{"formula": "TaS2I2", "sg": "C2/m", "xc": "r2SCAN", "mean atomic volume [Å^3/atom]": 30.8}
{"formula": "NaGeB3", "sg": "Cmcm, no. 63", "xc": "r2SCAN+rVV10", "D_calc [g/cm3]": 3.44, "ΔE vs. competing phases [meV/atom]": -17, "energy of cohesion [eV/atom]": 4.94}
{"formula": "TlCa2Mo2ReO12", "sg": "P2/c, no. 13", "xc": "r2SCAN", "D_calc [g/cm3]": 5.45, "ΔE vs. competing phases [meV/atom]": 20, "energy of cohesion [eV/atom]": 5.65}
{"formula": "B11 TiCu", "case": "(001) surface plane, slab: large", "xc": "BEEF-vdW, on RPBE's structures", "adsorption energy ΔE_H calculated with the BEEF-vdW functional [eV]": -0.24}
{"formula": "LaCuPd2S4", "sg": "P4_2/mmc, no. 131", "xc": "r2SCAN", "net magnetization [Bohr magnetons per atom]": 0.00}
{"formula": "CrB-type NiB", "case": "(111) surface plane", "xc": "the study of adsorption in HSE06+D4 (starting from r2SCAN's structures)", "HSE06+D4 adsorption energy of hydrogen [eV]": -0.54, "HSE06-D4 adsorption energy of CO [eV]": -1.41, "ΔΔE_ads(H − CO) with the D4-corrected HSE06 hybrid functional [eV]": 0.87}
{"formula": "B8O", "sg": "R3m, no. 160", "case": "(10-11) surface plane", "xc": "r2SCAN", "remark": "may be polar", "γ_surf [J m-2]": 3.06}
{"formula": "BiMnSbSe2S2", "sg": "P2_1, no. 4", "xc": "r2SCAN+rVV10", "net magnetization [Bohr magnetons per atom]": 0.00}
{"formula": "HfTa3C4", "sg": "Pm-3m, no. 221", "xc": "r2SCAN, with faces that a learned potential relaxed and DFT didn't", "nanoparticle formation energy ΔEf at a size of 5 nm, using slab models relaxed only with a machine-learned interatomic potential [eV/atom]": -0.580}
{"formula": "W3TeSe5", "sg": "Cm, no. 8", "xc": "r2SCAN+rVV10", "shear modulus μ [GPa]": 32, "Young's modulus [GPa]": 79}
{"formula": "Mg3SeS2", "sg": "Cmcm", "xc": "r2SCAN+rVV10", "net magnetization [Bohr magnetons per atom]": 0.00}
{"formula": "LaMn2Ge2", "sg": "I4/mmm, no. 139", "xc": "r2SCAN", "D_calc [g/cm3]": 6.63, "ΔE vs. competing phases [meV/atom]": -131, "D(EF) [per eV per atom]": 0.42}